First-principles data

compound; space group; case; observed; method; result
rhombohedral La3YSn4O14; R-3m, no. 166; -; -; DFT-r2SCAN; "D_calc 6.63 g/cc; energy relative to competing phases 3 meV per atom; cohesive energy of the solid 5.94 eV per atom"
tetragonal Mg5Tl2Ga(211) slab; I4/mcm, no. 140; -; -; DFT-r2SCAN; electron work function 3.7 eV
trigonal Li2NiO2; P-3m1, no. 164; -; -; r2SCAN+U; net magnetic moment μ 0.0 μB per atom
trigonal Li4Hg2P2Se; P-3m1, no. 164; -; -; r2SCAN+rVV10; net magnetic moment μ 0.0 μB per atom
Pd3PtZn4; I4/mmm; -; -; DFT-r2SCAN; bulk modulus K 170 GPa
cristobalite-like GeSe2; I-42d, no. 122; -; GeSe2 (phase not stated): refractive index 3.32 (at 589 nm, greatest principal value); HSE06, on the structure from r2SCAN+rVV10, of the electrons alone, at long wavelengths; "Δn (HSE06) 0.070; index of refraction calculated with HSE06 2.557"
Sc8O7; Fm-3m; -; -; linear response in PBEsol; λ 0.88
trigonal CdInGeAsSeBr2; P3m1, no. 156; -; -; r2SCANh; net magnetic moment μ 0.0 μB per atom
CuAu3O6; P1; temperature: 900, bands: hse06, carriers: electrons, doping: 19; -; strained cells' levels (r2SCAN, without spin-orbit coupling); conduction-band deformation potential 3.0 eV
CoNi2; Immm; -; -; DFT-r2SCAN; volume per atom 11 Å3/atom
trigonal Nb2V4O9; P-3c1, no. 165; gap: HSE06, wavelength: 633, thickness: 200; -; r2SCAN+U with independent particles and HSE06's gap, at long wavelengths; "zero-frequency IPA refractive index n(0) 3.11; zero-frequency birefringence at the independent-particle level 0.293"
Sc4Ru2ZnAl; P4/mmm; (110) surface; -; DFT-r2SCAN; electron work function 3.4 eV